DFT results

compound  symmetry  case  theory  remark  result
orthorhombic Ga2Al3P3Bi2  Imm2, no. 44  -  PET-OMAD-S (machine-learned potential)  without LO-TO splitting  ω_max(Γ) 415 cm^-1
cubic GaIr7  Fm-3m, no. 225  -  r²SCAN  -  electron-phonon coupling constant λ 0.430; electron mean free path λ (300 K) 7.066 nm
orthorhombic Zn2Li2RbCsO4  C222, no. 21  uniaxial strain ∥ [001]: +2%  r²SCAN+D3(BJ)-ATM  -  strain energy per atom 2.111 meV per atom; stress along the uniaxial loading direction (positive for tension) 2.344 GPa
rhombohedral ScCa2IO6  R3, no. 146  -  r²SCAN  -  ΔE_f -2.39 eV/atom
monoclinic TaTi2Si3  P2/m, no. 10  -  HSE  -  ΔE_f -0.41 eV/atom
Zr4In2BC  P-3m1  -  MACE-MPA-0 (machine-learned potential)  -  elastic stiffness constant C44 59.99 GPa; ν_H 0.281; longitudinal wave velocity of the polycrystalline aggregate 5.188 km s⁻¹; v_t (polycrystal) 2.862 km s⁻¹; Debye temperature (elastic) 357.4 K
monoclinic Ac4N2TeSeI2  Cm, no. 8  -  mBEEF  doubtful: it includes the strain energy of another functional's geometry  enthalpy of mixing ΔH_mix from the C2/m end members Ac2NSeI and Ac2NTeI 9.252 meV per atom
cubic TaAlCa2O6  Fm-3m, no. 225  -  AM05  -  lowest zone-centre optic mode frequency (negative when imaginary) -192.7 cm^-1
tetragonal Mo4Ta  I4/m, no. 87  (001) biaxial strain, ε = +3.6%  r²SCAN+SOC  -  near-Fermi-level density of states (DOS, window half-width ≈ 0.2 eV) 0.492 states/eV per atom; strain energy per atom 61.91 meV per atom; ⟨σ_∥⟩ (tension positive) 16.13 GPa
tetragonal Tl4Hg3CdCl4  I-42m, no. 121  -  r²SCAN  -  near-Fermi-level density of states (DOS, window half-width ≈ 0.4 eV) 0.083 states/eV per atom; maximum phonon frequency at Γ (simulation cell) 109.3 cm^-1; enthalpy of mixing ΔH_mix from the P4/nmm end members HgTlCl and CdTlCl 1.002 meV per atom
CsKPdI2Cl2  P2/m  -  r²SCAN  doubtful: the cell and its end members may not have kept one structure  enthalpy of mixing ΔH_mix from the Pmmm end members CsKPdCl4 and CsKPdI4 -1.329 meV per atom
tetragonal Ta3HfP2  I4mm, no. 107  -  HSE  doubtful: it includes the strain energy of another functional's geometry  ΔE_f -0.77 eV/atom
tetragonal PtNdMgGe2  I-4m2, no. 119  -  LDA+U  -  magnetic moment per atom 0.70 μB per atom
RbIF  I4/mmm  -  GGA-PBEsol  -  lowest zone-centre optic mode frequency (negative when imaginary) 38.71 cm^-1
cubic Ag3SO4F  P-43m, no. 215  uniaxial strain ∥ [110]: -3%  HSE  without LO-TO splitting  ω_max(Γ) 1095 cm^-1
trigonal IrPbKH6  P3m1, no. 156  -  r²SCAN  -  ΔE_f -0.21 eV/atom